Computed values

At the transition-state theory on HSE06-D3(BJ)//r2SCAN+rVV10 level, the reaction O-H* + SiH(NMe2)3 → O-SiH(NMe2)2* + HNMe2 (SiH(NMe2)3 = tris(dimethylamino)silane) at a full inhibitor layer of (dimethylamino)trimethylsilane (bound by SiMe3(NMe2) + H* → SiC3H9* + C2H7N; 2.8 per nm²), less one molecule per cell, on non-crystalline SiO2 with 4.1 surface OH groups per square nanometer (in-plane cell area 1.45 nm², pressure of the gas 10 Pa) (remark: not checked against measurements; a higher saddle may lie on the way; an unconfirmed saddle; one patch of a glass that a learned potential made; the by-product is still bonded; the slab has a lower form; with estimated vibrations) shows a log10 of the reverse rate constant in s⁻¹ (250 °C) of 7.6.